## Zn4Ce3Si4 (Immm, No. 71), N interstitial
r2SCAN meta-GGA results
N–host binding energy for a single guest atom: 1.11 eV
lattice volume expansion due to a single nitrogen interstitial: 5.6 Å3
change in total magnetic moment of the cell on adding one N atom: -0.24 μB

## Al5RhSc (P4/mmm, No. 123), N interstitial
r2SCAN meta-GGA results
N–host binding energy for a single guest atom: 1.04 eV
lattice volume expansion due to a single nitrogen interstitial: 3.5 Å3
change in total magnetic moment of the cell on adding one N atom: 0.00 μB

## Ta4BTe8 (Pbam, No. 55), N interstitial
r²SCAN+rVV10 results
N–host binding energy for a single guest atom: -0.11 eV
lattice volume expansion due to a single nitrogen interstitial: 7.6 Å3
change in total magnetic moment of the cell on adding one N atom: 0.00 μB

## YSi3 (I4/mmm), interstitial N
r2SCAN meta-GGA results
N–host binding energy for a single guest atom: 1.14 eV
lattice volume expansion due to a single nitrogen interstitial: 13.2 Å3
change in total magnetic moment of the cell on adding one N atom: 0.00 μB

## tetragonal PtO, N interstitial
r2SCAN meta-GGA results
N–host binding energy for a single guest atom: -3.27 eV
lattice volume expansion due to a single nitrogen interstitial: 14.0 Å3
change in total magnetic moment of the cell on adding one N atom: 1.02 μB

## Sc5Si3 (P6_3/mcm, No. 193), N interstitial
r2SCAN meta-GGA results
N–host binding energy for a single guest atom: 3.74 eV
lattice volume expansion due to a single nitrogen interstitial: -2.4 Å3
change in total magnetic moment of the cell on adding one N atom: 0.00 μB

## PtFe2 (I4_1/amd, No. 141), N interstitial
r2SCAN meta-GGA results
N–host binding energy for a single guest atom: -0.06 eV
lattice volume expansion due to a single nitrogen interstitial: 5.7 Å3
change in total magnetic moment of the cell on adding one N atom: 0.94 μB

## Ni3Co7 (Amm2, No. 38), N interstitial
r2SCAN meta-GGA results
N–host binding energy for a single guest atom: -0.89 eV
lattice volume expansion due to a single nitrogen interstitial: 6.0 Å3
change in total magnetic moment of the cell on adding one N atom: -1.26 μB

## orthorhombic MgSiN2, interstitial N
r2SCAN meta-GGA results
N–host binding energy for a single guest atom: -3.91 eV
lattice volume expansion due to a single nitrogen interstitial: 10.9 Å3
change in total magnetic moment of the cell on adding one N atom: 1 μB

## MgCu2-type SrAl2 (Fd-3m), interstitial N
r2SCAN meta-GGA results
remark: in a cell of 12 atoms
N–host binding energy for a single guest atom: 1.02 eV
lattice volume expansion due to a single nitrogen interstitial: 6.2 Å3

## MoRu3 (P-6m2), interstitial N
r2SCAN meta-GGA results
N–host binding energy for a single guest atom: 0.25 eV
lattice volume expansion due to a single nitrogen interstitial: 6.7 Å3
change in total magnetic moment of the cell on adding one N atom: 0.00 μB

## SnPd6Sb (P4/mmm, No. 123), N interstitial
GGA-PBEsol results
N–host binding energy for a single guest atom: -3.01 eV
lattice volume expansion due to a single nitrogen interstitial: 13.1 Å3
change in total magnetic moment of the cell on adding one N atom: 0.00 μB

## Hf5Sc (P-62m, No. 189), N interstitial
r2SCAN meta-GGA results
N–host binding energy for a single guest atom: 4.02 eV
lattice volume expansion due to a single nitrogen interstitial: 3.8 Å3
change in total magnetic moment of the cell on adding one N atom: 0.00 μB

## V5TaC4 (C2/m, No. 12), N interstitial
r2SCAN meta-GGA results
N–host binding energy for a single guest atom: 2.58 eV
lattice volume expansion due to a single nitrogen interstitial: 2.8 Å3
change in total magnetic moment of the cell on adding one N atom: 0.00 μB

## PdAs2O6 (P-31m), interstitial N
r2SCAN meta-GGA results
remark: with the framework broken
N–host binding energy for a single guest atom: -4.45 eV

## Hf3MgN (Cmcm, No. 63), interstitial N
r2SCAN meta-GGA results
N–host binding energy for a single guest atom: 3.10 eV
lattice volume expansion due to a single nitrogen interstitial: 0.2 Å3
change in total magnetic moment of the cell on adding one N atom: 0.00 μB

## PtFe8 (I4/mmm, No. 139), N interstitial
r2SCAN meta-GGA results
N–host binding energy for a single guest atom: -0.02 eV
lattice volume expansion due to a single nitrogen interstitial: 6.6 Å3
change in total magnetic moment of the cell on adding one N atom: -0.03 μB

## Ti2ZnN (Cmcm), interstitial N
r2SCAN meta-GGA results
N–host binding energy for a single guest atom: 1.96 eV
lattice volume expansion due to a single nitrogen interstitial: 3.1 Å3
change in total magnetic moment of the cell on adding one N atom: 0.00 μB

## Hf5Si3N (P6_3/mcm, No. 193), interstitial N
r2SCAN meta-GGA results
N–host binding energy for a single guest atom: 0.63 eV
lattice volume expansion due to a single nitrogen interstitial: 5.9 Å3
change in total magnetic moment of the cell on adding one N atom: 0.00 μB

## TiZrPb2O6 (P4mm, No. 99), N interstitial
r2SCAN meta-GGA results
N–host binding energy for a single guest atom: -3.69 eV
lattice volume expansion due to a single nitrogen interstitial: 10.3 Å3
change in total magnetic moment of the cell on adding one N atom: 1 μB

## Hf2Zr2O (P4/mmm), interstitial N
r2SCAN meta-GGA results
N–host binding energy for a single guest atom: 3.65 eV
lattice volume expansion due to a single nitrogen interstitial: 1.4 Å3
change in total magnetic moment of the cell on adding one N atom: 0.00 μB

## ZnNd2Si3 (Imm2, No. 44), N interstitial
r2SCAN meta-GGA results
remark: 4f moments left out
N–host binding energy for a single guest atom: -0.20 eV
lattice volume expansion due to a single nitrogen interstitial: 7.2 Å3
change in total magnetic moment of the cell on adding one N atom: 0.00 μB

## Ga2Ti3N (P4_132, No. 213), interstitial N
GGA-PBEsol results
N–host binding energy for a single guest atom: -0.44 eV
lattice volume expansion due to a single nitrogen interstitial: 9.9 Å3
change in total magnetic moment of the cell on adding one N atom: 0.00 μB

## MnGeN2 (Pna2_1, No. 33), interstitial N
r2SCAN meta-GGA results
N–host binding energy for a single guest atom: -2.64 eV
lattice volume expansion due to a single nitrogen interstitial: 8.0 Å3
change in total magnetic moment of the cell on adding one N atom: 1 μB

## Pt7Ti3 (C2/m, No. 12), N interstitial
r2SCAN meta-GGA results
N–host binding energy for a single guest atom: -0.30 eV
lattice volume expansion due to a single nitrogen interstitial: 7.9 Å3
change in total magnetic moment of the cell on adding one N atom: 0.00 μB

## Ti3SiN2 (P6_3/mmc, No. 194), interstitial N
r2SCAN meta-GGA results
N–host binding energy for a single guest atom: 1.17 eV
lattice volume expansion due to a single nitrogen interstitial: 4.9 Å3
change in total magnetic moment of the cell on adding one N atom: 0.00 μB

## ZrHf2N2 (R-3m, No. 166), interstitial N
r2SCAN meta-GGA results
N–host binding energy for a single guest atom: 3.15 eV
lattice volume expansion due to a single nitrogen interstitial: 0.0 Å3
change in total magnetic moment of the cell on adding one N atom: 0.00 μB

## Ir2La2Si (C2/c, No. 15), N interstitial
r2SCAN meta-GGA results
N–host binding energy for a single guest atom: 1.60 eV
lattice volume expansion due to a single nitrogen interstitial: 7.2 Å3
change in total magnetic moment of the cell on adding one N atom: 0.00 μB

## GaNi9B8 (Cmcm, No. 63), N interstitial
r2SCAN meta-GGA results
N–host binding energy for a single guest atom: -1.98 eV
lattice volume expansion due to a single nitrogen interstitial: 10.2 Å3
change in total magnetic moment of the cell on adding one N atom: 0.00 μB

## TiV2C2 (Immm), interstitial N
r2SCAN meta-GGA results
N–host binding energy for a single guest atom: 2.59 eV
lattice volume expansion due to a single nitrogen interstitial: -1.1 Å3
change in total magnetic moment of the cell on adding one N atom: 0.00 μB

## AlHf3C2 MAX phase, N interstitial
r2SCAN meta-GGA results
N–host binding energy for a single guest atom: 1.81 eV
lattice volume expansion due to a single nitrogen interstitial: 0.8 Å3
change in total magnetic moment of the cell on adding one N atom: 0.00 μB

## Sc3Ge4 (Cmcm, No. 63), N interstitial
r2SCAN meta-GGA results
N–host binding energy for a single guest atom: 0.59 eV
lattice volume expansion due to a single nitrogen interstitial: 12.7 Å3
change in total magnetic moment of the cell on adding one N atom: 0.00 μB